Computed values

BiSbTe4 (C2/m) by DFT-HSE06 -> theoretical Eg 0.00 eV
BaSrTi2O6 (P4mm) by DFT-r2SCAN (remark: doubtful: it includes the strain energy of another functional's geometry) -> E_form -3.40 eV atom⁻¹